arsenic occupying an indium lattice site near the interface of HfO$_2$ on In-terminated InAs(001), 3.5 Å into the InAs from interface 2, the lower cation-terminated (001) face of InAs against HfO2, at a site bonded to 4 As
functional: HSE
remark: one site in one model
total spin magnetic moment (q = +1): 1 μB
d$_{min}$ of the As atom (bond to As, q = +1): 2.532 Å
Q(As) from IAO analysis, charge state +1: 0.25 e
maximum on-site spin moment from Hirshfeld partitioning, on As, charge state +1: 0.22 μB

near-interface interstitial O atom in the Al$_2$O$_3$-on-GaN(0001) stack, 3.8 Å into the amorphous Al2O3 from interface 1, the Ga face, (0001), of GaN against Al2O3, bonded to 2 Al + 1 Ga at charge 0, bonded to 2 Al + 1 Ga at charge -2
functional: HSE
remark: one site in one model; the defect moves or rebonds away from this site
total spin magnetic moment (q = -2): 0.00 μB
closest-neighbor bond length of the O atom, to Al, charge state -2: 1.862 Å
Q(O) from IAO analysis, charge state -2: -0.81 e

interstitial Zn near the interface of amorphous SiO2 on amorphous InGaZnO4 (model 2), 0.7 Å into the amorphous SiO2 from interface 1, bonded to 4 O at charge +2, bonded to 4 O at charge 0
functional: HSE
remark: one site in one model
total spin magnetic moment (q = +1): 1 μB
closest-neighbor bond length of the Zn atom, to O, charge state +1: 2.084 Å
Q(Zn) from IAO analysis, charge state +1: 1.54 e
maximum on-site spin moment from Hirshfeld partitioning, on In, charge state +1: 0.46 μB

an As dangling bond (backed by two Ga and one As) with added OH near the interface of Al2O3 on As-terminated GaAs(001), 1.2 Å into the GaAs from interface 2, the lower As-terminated (001) face of GaAs against Al2O3
functional: HSE
remark: one site in one model; the passivant doesn't stay bonded at the defect; the defect moves or rebonds away from this site; its depth differs with its charge
total spin magnetic moment (q = -2): 0.00 μB

Ga vacancy decorated with H near the Al$_2$O$_3$ on As-terminated In$_{0.5}$Ga$_{0.5}$As(001) interface, 5.4 Å deep in In$_{0.5}$Ga$_{0.5}$As, interface 1, top As-terminated In$_{0.5}$Ga$_{0.5}$As(001)/Al$_2$O$_3$ interface
functional: HSE
remark: one site in one model
total spin magnetic moment (q = -2): 0.00 μB
closest-neighbor bond length of the H atom, to As, charge state -2: 1.509 Å
Q(H) from IAO analysis, charge state -2: 0.04 e

Si vacancy with added H near the interface of Si$_2$N$_2$O on Si(001), at a depth of 3.5 Å in the Si from interface 1
functional: HSE
remark: one site in one model
total spin magnetic moment (q = -1): 2 μB
closest-neighbor bond length of the H atom, to Si, charge state -1: 1.489 Å
Q(H) from IAO analysis, charge state -1: -0.07 e
maximum on-site spin moment from Hirshfeld partitioning, on Si, charge state -1: 0.57 μB

O_i near SiO$_2$ on polar-face 4H-SiC (model 3), depth 5.6 Å into 4H-SiC measured from interface 1, the (0001) Si face of 4H-SiC facing SiO$_2$, 1 C and 2 Si bonding partners at charge +2, 4 Si at charge -2
functional: HSE
remark: one site in one model; a charge may be bound only by the small cell
total spin magnetic moment (q = -1): 1 μB
closest-neighbor bond length of the O atom, to C, charge state -1: 1.403 Å
Q(O) from IAO analysis, charge state -1: -0.66 e
maximum on-site spin moment from Hirshfeld partitioning, on Si, charge state -1: 0.18 μB

Al on Hf's site near the interface of amorphous HfO2 on amorphous Al2O3, 1.1 Å into the amorphous HfO2 from interface 2, at a site bonded to 6 O
functional: HSE
remark: one site in one model
total spin magnetic moment (q = +1): 0.00 μB
closest-neighbor bond length of the Al atom, to O, charge state +1: 1.784 Å
Q(Al) from IAO analysis, charge state +1: 1.22 e